First-principles data

When Ta3Ir in Pm-3n is calculated with vdW-DF-C09, the calculated Eg is 0.0 eV. In the lab, Ta3Ir (Pm-3n) shows a band gap of 0 eV (A15, a metal, no gap). When W2Ru2Cu3Ni in Fmmm is calculated with HSE06, the elastic Debye temperature θD is 308.1 K. When V2Ti2C3N in R-3m, no. 166 is calculated with HSE06, the density of states N(E) averaged over approximately EF ± 0.4 eV is 0.336 states/eV per atom. When the Mo5Nb2Ta(100) surface in I4/mmm, no. 139 (6.7 Å film) is calculated with rMS-RPBEl, the work function Φ is 4.5 eV. We ran r²SCAN on an yttrium-on-zirconium substitution (YZr) (6-fold site) in hexagonal ZrO (1 in 18) and found that its density of states N(E) averaged over approximately EF ± 0.4 eV is 0.132 states/eV per atom. We ran PBEsol on a neutral silicon-on-palladium antisite (SiPd) in Ni3Pd2GeSi3 in Amm2, no. 38 (36-atom cell) and found that its density of states N(E) averaged over approximately EF ± 0.4 eV is 0.384 states/eV per atom. We ran PBEsol on Ca4SnP in P4/mmm and found that its density of states N(E) averaged over approximately EF ± 0.4 eV is 0.392 states/eV per atom. When IrCu2 in P-3m1 is calculated with WC, the calculated Eg is 0.0 eV. We ran r²SCAN on Li9Si2Ge in Immm, no. 71 and found that its volume per atom is 15 A^3/atom. We ran PBEsol+DMFT on Ru2Al3 in I4/mmm and found that its largest paramagnetic-state d-shell local moment at long times is 0.000 μB and its maximum instantaneous local moment of a d shell is 1.364 μB. When Hg2Sn4Se2STe3 in Pm, no. 6 is calculated with PBE0-1/3 (remark: doubtful: it includes the strain energy of another functional's geometry), the alloy formation enthalpy from the Pm parent compounds Sn4Hg2S3Te3 and Sn4Hg2Se3Te3 is -2.475 meV/atom. When the AlW2V3(110) surface in P4/mmm, no. 123 (8.8 Å film) is calculated with PBEsol, the E_surf is 2.8 J/m2.